Calculated properties

Cs2AgRhCl6 (Fm-3m) by SCAN (remark: doubtful: it includes the strain energy of another functional's geometry) => formation energy per atom -1.4 eV atom⁻¹
In2Ga3N4Sb (R3m) by WC (remark: doubtful: it includes the strain energy of another functional's geometry) => formation energy per atom -0.2 eV atom⁻¹
AsCHf4 (I41md, No. 109) by r²SCAN+rVV10 => formation energy per atom -0.6 eV atom⁻¹
ZrPd2PtSi4 (Pm) by OFR2 (remark: doubtful: it includes the strain energy of another functional's geometry) => formation energy per atom -0.5 eV atom⁻¹
Hf3TiC2S2 (P-6m2) by DFT-LDA (remark: doubtful: it includes the strain energy of another functional's geometry) => formation energy per atom -1.6 eV atom⁻¹
magnesium zirconium nitride (MgZr4N5) (I4/m, No. 87) by r2SCAN meta-GGA => formation energy per atom -1.8 eV atom⁻¹
HfS8TaTiV (P2/m, No. 10) by r²SCAN+D3(BJ) => formation energy per atom -1.5 eV atom⁻¹
ZrIrSi (Pnma) by rSCAN (remark: doubtful: it includes the strain energy of another functional's geometry) => formation energy per atom -1.2 eV atom⁻¹